First-principles data

PBEsol on HSE06 geometries gives a Hg substitutional on Mg in B1 MgO (charge +1, spin 1/2, about D4h symmetry, nucleus: Mg with 6 O at 1.99 to 2.12 Å, 4.28 Å from the atom with the most spin, mean of 2 alike) (remark: the isotropic part lacks core polarization) an isotropic HFCC of magnesium-25 of 0.35 MHz and a b(²⁵Mg) = (A∥ − a)/2 of 0.00 MHz.